Calculated properties

Within PBEsol (partly with r²SCAN force constants) + T-matrix and Boltzmann transport, the point defect Ba_In in zinc indium gallium oxide ZnInGaO4 in R3m, no. 160 (ordered model, charge -1, no free-carrier scattering, 1e20 defects/cm³) (remark: the same calculation in r2SCAN missed its lab check on dopants that give free carriers; the defect's scattering is probably a little low; the real, disordered material conducts heat much less well) is found to have an average phonon-defect scattering rate at 0.5 THz of 0.023 ns⁻¹, an average phonon-defect scattering rate at 1 THz of 0.62 ns⁻¹, an average phonon-defect scattering rate at 1.5 THz of 4.3 ns⁻¹, an average phonon-defect scattering rate at 2 THz of 7.3 ns⁻¹, an average phonon-defect scattering rate at 3 THz of 56 ns⁻¹ and an average phonon-defect scattering rate at 4 THz of 48 ns⁻¹.
Within HSE06 (partly with r²SCAN force constants) + T-matrix and Boltzmann transport, the point defect Mo_Si in Si (charge -1, 1 unpaired electron, no free-carrier scattering, 1e20 defects/cm³) (remark: the same calculation in r2SCAN missed its lab check on dopants that give free carriers; leaves out scattering by the defect's spin or reorientation; from a small supercell, whose images affect the defect strongly; the force constants are rough) is found to have an average phonon-defect scattering rate at 1 THz of 0.32 ns⁻¹, an average phonon-defect scattering rate at 1.5 THz of 2.1 ns⁻¹, an average phonon-defect scattering rate at 2 THz of 14 ns⁻¹, an average phonon-defect scattering rate at 3 THz of 180 ns⁻¹, an average phonon-defect scattering rate at 4 THz of 150 ns⁻¹ and an average phonon-defect scattering rate at 6 THz of 110 ns⁻¹.
Within HSE06 (partly with r²SCAN force constants) + T-matrix and Boltzmann transport, V on Zn's site in wurtzite ZnO in P63mc (charge +1, 2 unpaired electrons, no free-carrier scattering, 1e20 defects/cm³) (remark: the same calculation in r2SCAN missed its lab check on dopants that give free carriers; the defect's scattering is probably a little low; leaves out scattering by the defect's spin or reorientation) is found to have an average phonon-defect scattering rate at 1.5 THz of 0.39 ns⁻¹, an average phonon-defect scattering rate at 2 THz of 1.1 ns⁻¹, an average phonon-defect scattering rate at 3 THz of 13 ns⁻¹ and an average phonon-defect scattering rate at 4 THz of 12 ns⁻¹.
Within PBEsol (partly with r²SCAN force constants) + T-matrix and Boltzmann transport, the point defect C_In in indium nitride InN (charge +1, C relaxed off the site, no free-carrier scattering, 1e20 defects/cm³) (remark: the same calculation in r2SCAN missed its lab check on dopants that give free carriers; the defect's scattering is probably a little low; from a small supercell, whose images affect the defect strongly; the host's gap nearly or wholly closes in this functional) is found to have an average phonon-defect scattering rate at 0.5 THz of 0.21 ns⁻¹, an average phonon-defect scattering rate at 1 THz of 6.6 ns⁻¹, an average phonon-defect scattering rate at 1.5 THz of 110 ns⁻¹, an average phonon-defect scattering rate at 2 THz of 59 ns⁻¹, an average phonon-defect scattering rate at 3 THz of 92 ns⁻¹ and an average phonon-defect scattering rate at 4 THz of 100 ns⁻¹.
The point defect Mg_Zn in zinc telluride ZnTe (neutral, 1e20 defects/cm³) was studied in HSE06 (partly with r²SCAN force constants) + T-matrix and Boltzmann transport (remark: the same calculation in r2SCAN missed its lab check; the change in the bonds probably reaches beyond the atoms calculated), where its average phonon-defect scattering rate at 0.5 THz equals 0.031 ns⁻¹, its average phonon-defect scattering rate at 1 THz equals 0.85 ns⁻¹, its average phonon-defect scattering rate at 1.5 THz equals 8.4 ns⁻¹ and its average phonon-defect scattering rate at 2 THz equals 6.7 ns⁻¹.